DFT results

rhombohedral LaAlO3 (R-3c), Bi on Al's site, charge 0, atom: Bi with 6 O at 2.19 to 2.20 Å, part of the defect / PBEsol ΔSCF on r2SCAN geometries (remark: such values missed their lab check, which had only other elements; the frozen core may make Bi's shifts too large) / Bi 4f BE shift referenced to the bismuth-on-aluminum defect with charge +2: -1.59 eV
diamond-cubic Ge (#227), defect pair of substitutional Si and substitutional Bi (Si<sub>Ge</sub>–Bi<sub>Ge</sub>), at the measured lattice, charge +1, atom: Bi with 1 Si at 2.64 Å and 3 Ge at 2.69 Å, part of the defect / r2SCAN ΔSCF (remark: such values missed their lab check, which had only other elements; one k-point can split like atoms by about 0.3 eV; the frozen core may make Bi's shifts too large) / Bi 4f BE shift referenced to the bismuth-on-germanium defect with charge +1: 0.03 eV / initial-state contribution to the Bi 4f core-level shift relative to substitutional Bi on the Ge site in charge state +1: 0.02 eV / final-state contribution to the Bi 4f core-level shift relative to Bi on the Ge site in charge state +1: 0.01 eV